BiGe5La8 in I-4, neutral vacant Ge site (site 1 of 2), 28 atoms per supercell by r2SCAN+SOC -> DOS within ~0.4 eV of EF 0.791 states/eV per atom
Sb2SeSnTe4 in P1 by rev-vdW-DF2 -> ΔE_mix vs. P1 Sb2SnSe5 and P1 Sb2SnTe5 -14.72 meV atom⁻¹
CaInLa2O in P2/m by PBEsol -> DOS within ~0.4 eV of EF 0.573 states/eV per atom
Fe2KRbSe4 in C2, Ni replacing Fe (site 2 of 2), 1 of 8 replaced by HSE06 -> cell length a 7.560 Å, b-axis lattice constant 12.07 Å, lattice constant c 5.806 Å, ⟨d⟩ from the doped site to its 4 NNs 2.334 Å, volume change per atom -0.613 %
(110)-oriented CoCu2Pt surface in P4mm, 7.5 Å slab by r2SCAN -> DOS within ~0.2 eV of EF 0.595 states/eV per atom, spin polarization near the Fermi level -36.93 %, largest single-site spin moment (m_max) 2.119 μB
Ag2In, (101) film, about 8 Å thick ({610} on the underlying cubic axes), with Bi for the outermost In by PBEsol -> average nearest-neighbor distance 2.861 Å, vertical distance between the top and bottom atoms 7.700 Å, minimum distance d_min from a substitution site to any atom in the rest of the slab 2.905 Å
Co2Ni3Pt2 in R3m by r2SCAN -> cell length a 2.613 Å, lattice constant c 43.69 Å, crystal density 13.19 g/cc, average nearest-neighbor distance 2.491 Å, shortest interatomic distance d_min 2.433 Å
SrAu2Cu in R-3m, (10-10) surface, 5.1 Å film by r2SCAN -> average nearest-neighbor distance 2.692 Å, film thickness measured between the outermost atomic centers 4.391 Å, shortest interatomic distance d_min 2.538 Å
(010)-oriented Co2Sc7Se2 surface in Imm2, 13.8 Å slab by r2SCAN -> surface formation energy 1.9 J m-2
perovskite rubidium calcium hydride by HSEsol -> electron band mass 0.47 m_0
Ge2Hf3 in P4/mbm, Mo replacing Ge, 1 of 12 replaced by r2SCAN -> cell length a 7.148 Å, lattice constant c 3.703 Å, ⟨d⟩ from the doped site to its 9 NNs 2.786 Å, volume change per atom 0.960 %
CaTcF6 in Fm-3m, (110) surface, 8.8 Å film by HSE06 -> computed band-gap energy 0.0 eV
Al3As5Ga3P in P1, neutral P-on-Al antisite defect (site 2 of 3), 24-atom simulation cell, with respect to the elemental phases by PET-OMat-S (machine-learned potential) -> formation energy E_f 2.5 eV
MgN3Zr2 in Pnma, Sn replacing Mg, 1 of 8 replaced by r2SCAN -> DOS within ~0.4 eV of EF 0.173 states/eV per atom
AgAu2Sn in P4/mmm, neutral vacant Au site, 32 atoms per supercell by TM -> DOS within ~0.4 eV of EF 0.321 states/eV per atom
Ir3Sc5 in P63/mcm, neutral vacant Ir site, 32 atoms per supercell by r2SCAN -> largest atomic shift in the host crystal 0.186 Å